Within DFT-PBEsol, WGeSi (Cm) is found to have a volume of 14.2 Å³/atom.